LDA run on α-Sn (space group Fd-3m), (110) surface, 11.8 Å film, hydrogen-capped finished: CBM depth below vacuum = 4.23 eV